Calculated properties

TPSS predicts that MnFePtNi (Pmmm) (at 4.5 GPa) has a density of states within about 0.4 eV of the Fermi level of 0.806 states/eV per atom and a largest spin moment on one atom of 3.180 μB. DFT (PBEsol) gives GeCSi6 (Cmm2) a density of states within about 0.2 eV of the Fermi level of 0.069 states/eV per atom. PET-MAD-S 1.6 (machine-learned potential) gives GaAl6Sb4As3 (R3m) an elastic constant C44 of 29.40 GPa, a Poisson's ratio (Hill average) of 0.262, a Vickers hardness (empirical estimate) of 4.889 GPa, a longitudinal speed of sound in a polycrystal of 4.879 km/s, a transverse speed of sound in a polycrystal of 2.771 km/s and an elastic Debye temperature of 307.5 K. r2SCAN meta-GGA gives Co5PtCu (I4mm) (on the lattice of Co5NiCu) a magnetic moment of 1.3 μB per atom. DFT-LDA predicts that CrN (P63/mmc) (under uniaxial strain of -3% in the [1-100] direction) has a computed band gap of 0.0 eV. DFT (PBEsol) gives Cs2BaCd2Se4 (C2/m) a volume of 34 Å³ per atom. rev-vdW-DF2+SOC predicts that Mo3VS8 (P-6m2) has a density of states within about 0.4 eV of the Fermi level of 0.179 states/eV per atom, a largest spin moment on one atom of 0.643 μB and a largest orbital moment on one atom, in size of 0.001 μB. DFT (PBEsol) gives Ti4NiAl5 (P4/mmm) a bulk modulus of 127 GPa. PET-OMat-S (machine-learned potential) gives AgBiTe2 (I-42d) (remark: without LO-TO splitting) a highest zone-center phonon of 119 cm⁻¹. HSE06 hybrid DFT gives Ni2B (P63/mmc) a formation energy of 0.0 eV per atom. When Ni2B (tetragonal, I4/mcm) is measured, the formation enthalpy is -63.8 kJ/mol, or -0.22 eV/atom (298 K). rSCAN predicts that TiMn2In (P4/mmm) (remark: doubtful) has a density of states within about 0.2 eV of the Fermi level of 0.537 states/eV per atom, a mean Fermi velocity of 2.808 10⁵ m/s, a spin polarisation near the Fermi level of -4.30 % and a largest spin moment on one atom of 2.662 μB. vdW-DF gives HgMgSe2 (R3m) a lowest optical phonon at the zone centre (negative if imaginary) of 25.30 cm⁻¹.